(001)-oriented CoGeZr surface (space group Pnma, #62), 10.7 Å slab / SOGGA / DOS within ~0.2 eV of E_F: 0.931 states/eV per atom
Al2Hf3, (100) thin film, ≈11 Å thick, Al → In substitution at the outermost Al sites / HSE06 / DOS within ~0.2 eV of E_F: 0.723 states/eV per atom
Hf3SeTe7Zr, Ta_Hf (site 1 of 3) in a sheet, 1 out of 12 / BEEF-vdW / work function: 5.04 eV
Mg3MoO6 (space group R-3), neutral H interstitial, 40-atom cell / HSE06 / maximum atomic displacement in the host lattice: 0.223 Å
AgInTe3Zr (space group P21/m, #11) / PBEsol / minimum distance between any two atoms: 2.740 Å
Cu2HgSSnTe3 (space group Cm, #8), In_Hg, 1 out of 4 / WC (remark: doubtful: it includes the strain energy of another functional's geometry) / substitution energy: -0.10 eV
In6Zr (space group Fm-3m, #225), H_i⁰, 28-atom supercell / HSE12s / DOS within ~0.4 eV of E_F: 0.463 states/eV per atom
Ge4La2MnZn3 (space group P-4m2, #115), H_i⁰, relative to the pure elements, supercell of 30 atoms / HSE06 (remark: doubtful: it includes the strain energy of another functional's geometry) / formation enthalpy: 0.72 eV
IrSnU (space group P-62m, #189) / PBEsol / DOS within ~0.4 eV of E_F: 1.860 states/eV per atom / spin polarization near the Fermi level: 77.58 % / largest local magnetic moment (spin contribution): 1.862 Bohr magnetons
C-type Lu2O7Si2, Rh_Si, dopant: Rh, 16.7% / TASK / cell spin magnetic moment: 1 Bohr magnetons / largest local magnetic moment (spin contribution): 0.597 Bohr magnetons
Ca2PdPt3Zn4 (space group P-4m2, #115), Li_Zn (site 2 of 3), 1 out of 16 / r²SCAN+D3(BJ) / substitution energy: 0.12 eV
(110)-oriented InSbSn2 surface (space group I-42d, #122), 9.3 Å slab / PBEsol / mean nearest-neighbour (NN) spacing: 2.828 Å / geometric slab thickness excluding atomic radii: 7.724 Å / minimum distance between any two atoms: 2.790 Å